{"compound": "hexagonal Al₂Pt₃La", "space_group": "P6/mmm", "system": "shear strain of +6.75% between the [0001] and [112̄0] directions", "method": "PET-OMAD-S (machine-learned potential)", "remark": "without LO-TO splitting", "highest-frequency Γ mode without LO–TO splitting [cm⁻¹]": 386}
{"compound": "trigonal Zr₃CN₂", "space_group": "P3̄m1", "method": "PET-OMAD-S (machine-learned potential)", "enthalpy of formation [eV per atom]": -1.67}
{"compound": "rhombohedral Al₃PO₇", "space_group": "R3m", "method": "HSE06 hybrid DFT", "calculated energy band gap [eV]": 7.42}
{"compound": "Fr2KYI6", "space_group": "Fm-3m", "method": "MS1", "remark": "doubtful", "effective mass of electrons [m0]": 1.32}
{"compound": "trigonal CdLiKO₂", "space_group": "P3m1", "method": "r2SCAN meta-GGA", "direction-averaged hole mass m_h (harmonic mean) [m0]": 1.069}
{"compound": "hexagonal silver chloride", "space_group": "P6₃mc", "method": "HSE06 hybrid DFT", "lowest zone-centre optic mode frequency (negative when imaginary) [cm⁻¹]": 22.49}
{"compound": "trigonal Cu₃LiSSe", "space_group": "P3m1", "method": "HSE06 hybrid DFT", "calculated minimum direct band gap [eV]": 2.098, "direction-averaged hole mass m_h (harmonic mean) [m0]": 0.644}
{"compound": "tetragonal Al₂SiS", "space_group": "I4̄2d", "method": "PET-MAD-S 1.6 (machine-learned potential)", "volume per atom [Å^3/atom]": 21.6}
{"compound": "rhombohedral PbPdF₆", "space_group": "R3̄m", "method": "TASK", "calculated minimum direct band gap [eV]": 2.326}
{"compound": "Hg2InAlI4", "space_group": "P1", "system": "+2.25% biaxial strain in the (001) plane", "method": "r2SCAN meta-GGA", "volume per atom [Å^3/atom]": 41.8}
{"compound": "HfTi3N2", "space_group": "Imma", "method": "r2SCAN meta-GGA", "density of electronic states g(E) within roughly 0.4 eV on either side of the Fermi level [states/eV per atom]": 0.457, "max. Γ phonon freq. (computed cell) [cm⁻¹]": 633.0, "enthalpy of mixing ΔH_mix from the P42/mnm end members Ti₂N and Hf₂N [meV per atom]": 26.01}
{"compound": "orthorhombic Cd₃Mg₂S₂Te₃", "space_group": "Imm2", "method": "HSE06 hybrid DFT", "enthalpy of formation [eV per atom]": -0.86}
{"compound": "tetragonal Bi₂AlBaLi", "space_group": "I4̄m2", "method": "mTASK", "effective mass of electrons [m0]": 0.25}
{"compound": "rhombohedral Cd₃Hg₂S₄Se", "space_group": "R3m", "system": "(0001)-plane biaxial strain: +1%", "method": "r2SCAN meta-GGA", "out-of-plane strain normal to (0001) [%]": -0.955}
{"compound": "ScPt2Ag", "space_group": "P4/mmm", "method": "HSE06 hybrid DFT", "calculated energy band gap [eV]": 0.00}
{"compound": "orthorhombic PtCaO₃", "space_group": "Cmcm", "method": "HSE06 hybrid DFT", "calculated minimum direct band gap [eV]": 3.154}
{"compound": "CaPbSO6", "space_group": "P312", "method": "DFT (PBEsol)", "ε(0)": 15.8}
{"compound": "tetragonal CuMnN", "space_group": "P4/nmm", "system": "pressure: 12 GPa", "method": "CHGNet 0.3.0 (machine-learned potential)", "volume per atom [Å^3/atom]": 9.4}
{"compound": "CsLiZnF6", "space_group": "P312", "system": "+3% shear strain between [11-20] and [1-100]", "method": "HSE06 hybrid DFT", "strain energy E_s [meV per atom]": -26.19, "shear stress σ_s [GPa]": -0.264}
{"compound": "trigonal Zn₃Hg₃S₄Se₂", "space_group": "P3m1", "method": "Stillinger-Weber (force field)", "remark": "without LO-TO splitting", "highest-frequency Γ mode without LO–TO splitting [cm⁻¹]": 446}
{"compound": "K2Ca2PAs", "space_group": "P4mm", "method": "DFT-LDA", "effective mass of electrons [m0]": 0.27}
{"compound": "L12 InMg₃", "method": "r2SCAN meta-GGA", "lowest zone-centre optic mode frequency (negative when imaginary) [cm⁻¹]": 132.6, "electron-phonon coupling parameter": 0.369, "electron mean free path at 300 K [nm]": 16.17}
{"compound": "Mo2Cr3Fe", "space_group": "R-3m", "method": "HSE06 hybrid DFT", "remark": "without LO-TO splitting", "highest-frequency Γ mode without LO–TO splitting [cm⁻¹]": 358}
{"compound": "trigonal Ga₄P₃As", "space_group": "P3m1", "system": "(112̄0)-plane biaxial strain: -1%", "method": "DFT (PBEsol)", "remark": "doubtful", "ε(0)": 12.7}